DFT results

wurtzite gallium nitride, $\mathrm{Cr_{Ga}}$ defect, charge -1, spin 2, about C3v symmetry, nucleus: Cr with 4 N at 2.02 to 2.10 Å, part of the defect and with the most spin | r2SCAN on HSE06 geometries (remark: not checked against measurements) | chromium-53 nuclear quadrupole coupling constant (NQCC) -45.2 MHz